DFT results

compound	space group	case	functional	remark	net spin on the atom (in its Voronoi cell) [electrons]
monoclinic HfO2	P21/c	Al on Hf's site next to S on O's site, charge 0, spin 1/2, on the O site with 3 Hf at a mean 2.08 Å, about C1 symmetry, nucleus: Hf with 6 O at 2.04 to 2.24 Å and 1 S at 2.71 Å, 2.71 Å from the atom with the most spin	DD-PBE0 on HSE06 geometries	this charge is never the stable one	0.060